crystal & system & functional & remark & isotropic ²⁷Al hyperfine coupling a [MHz] & axial ²⁷Al hyperfine coupling b (A∥ = a + 2b) [MHz] \\
\hline
AlN & V$_{N}$, charge -2, spin 1/2, about Cs symmetry, nucleus: Al with 3 N at 1.93 to 1.96 Å, 2.74 Å from the atom with the most spin & HSE & rough, as it's sensitive to the k-mesh; the isotropic part lacks core polarization & 33.5 & -4.75 \\
sapphire (Al$_{2}$O$_{3}$) & V$_{O}$-Mg$_{Al}$ complex, charge 0, spin 1/2, about C1 symmetry, nucleus: Al with 5 O at 1.84 to 1.96 Å, with the most spin & HSE & the isotropic part lacks core polarization & 197 & 16.3 \\